Calculated properties

When GePoO4 in I41/a (temperature: 900, bands: hse06, carriers: electrons, doping: 19) is calculated with AMSET without the carriers' screening of phonons (r2SCAN's bands fitted to HSE06's, with spin-orbit coupling), the Seebeck coefficient calculated with AMSET at 900 K and an electron concentration of 10¹⁹ cm⁻³ is -576 uV/K, the peak n-type thermoelectric power factor S²σ at 900 K from AMSET is 5.0 μW/(cm K²), the n-type PF_max at 900 K (AMSET, best axis) is 6.7 μW/(cm K²), the ratio of the maximum n-type power factor along the best axis to the worst-axis power factor at the same carrier concentration (AMSET, 900 K) is 4.1 and the maximum figure of merit zT under electron doping at 900 K using an assumed lattice thermal conductivity is 0.40.